A surface Mo atom (bonded to 10 Mo, and to Si of the adsorbate; level with the adsorbate-free surface's top heavy atom; one of 2 alike) beside reacted SiCl4 (split into ClSi (on Mo) and 3 × Cl (on Mo)) on bare Mo(110) surface (coverage 0.89 per nm²) was studied in RPBE ΔSCF on r2SCAN+rVV10 geometries (remark: its lab check passed, but had no case like this; other products may be lower), where its Mo 3d5/2 binding energy (referenced to the Fermi level, calibrated to one measured line) equals 227.54 eV and its Mo 3d5/2 chemical shift referenced to the substrate's own Mo 3d5/2 line equals -0.36 eV.